Simulation summary

According to r²SCAN, KCu₅S₄ (P4̄m2) has a theoretical Eg of 0.0 eV.
According to r²SCAN, Cs2CaCl4 (I4/mmm) has a theoretical Eg of 5.8 eV.
At the HSE level, K₂Se₂ (P6̄2m) shows a theoretical Eg of 1.7 eV.
At the GGA-PBEsol level, BaGaGe₅ (C2) shows a theoretical Eg of 0.0 eV.